Simulation summary

H-covered Ge(001)-2×1, strained by −3.0% in its plane, reaction H* + H* → H2(g) (recombinative desorption) at the two atoms of one dimer (Ge-H and Ge-H), 2.41 nm² cell by r2SCAN+rVV10 → transition-state interatomic distance of the H–H bond made in the reaction 1.06 angstrom, TS bond length of the shorter of the two Ge–H bonds that are cleaved 1.72 angstrom, TS bond length of the longer of the two Ge–H bonds that are cleaved 1.98 angstrom, lower bound on the imaginary vibrational wavenumber of the transition state 1209 cm-1
amorphous SiO₂ with 4.1 OH/nm², reaction O-H* + Ge2H6 → O-GeH2(GeH3)* + H2, slab cell with a surface area of 1.45 nm² by r2SCAN+rVV10 (remark: one patch of a glass that a learned potential made; the slab has a lower form) → H-H separation at the saddle point (bond formed in the reaction) 0.80 angstrom, Ge–O separation at the saddle point for the bond that forms 2.88 angstrom, d_TS(O–H) of the bond cleaved in the reaction 1.70 angstrom, d_TS(Ge–H) of the bond cleaved in the reaction 2.03 angstrom, lower bound on the magnitude of the imaginary vibrational frequency at the transition state 221 cm-1, zero-point energy correction to the transition-state energy relative to the separated reactants -0.02 eV